formula; case; functional; remark; result
Si4O5N2 in non-crystalline form; one CO2 molecule, at one cell's lowest site, centred 2.72 Å from the nearest atom of the undisturbed glass, closest contact C to O 2.74 Å; PBE0-D3(BJ) on r2SCAN+rVV10 geometries; "not checked against measurements; a learned potential made the glass; for the intact gas, which may also react with the glass"; solution energy (relative to the free gas, negative if bound) -0.43 eV
zincblende indium phosphide; H_P, neutral, H relaxed off the site, like an interstitial beside a vacancy, 1e20 defects/cm³, 300 K, relaxation-time approximation; r2SCAN + T-matrix and Boltzmann transport; this method missed its lab check; "phonon frequency f_50 at 50% of the accumulated κph 0.76 THz; MFP below which phonons contribute 50% of the lattice thermal conductivity 710 nm"
substitutional N on the O site in amorphous In-Zn-O (In:Zn = 5:1); at an O site originally bonded to Zn at 2.04 Å, In at 2.27 Å, In at 2.32 Å, In at 2.43 Å, In at 2.53 Å, Fermi level at the conduction band minimum, against ½N2 and ½O2; DD-PBE0; "a learned potential made the glass; not checked against measurements, and a related check on crystals missed; a single hole may be bound too weakly; one site in one model"; formation energy of the defect in the 0 charge state 4.55 eV
amorphous Si46N32C26H28 (SiCN:H, [H] = 21 at.%); one He atom, at one cell's lowest site, centred 2.37 Å from the nearest atom of the undisturbed glass, closest contact He to H 2.39 Å; PBE0-D3(BJ) on r2SCAN+rVV10 geometries; "not checked against measurements; the glass is a bond-switching model"; solution energy (relative to the free gas, negative if bound) -0.02 eV